{"compound": "Ti3Mn2Fe", "space_group": "P4/mmm, #123", "system": "(001) biaxial strain, ε = -3%", "method": "PBEsol", "remark": "without LO-TO splitting", "maximum zone-center phonon frequency (no LO-TO splitting) [cm⁻¹]": 348}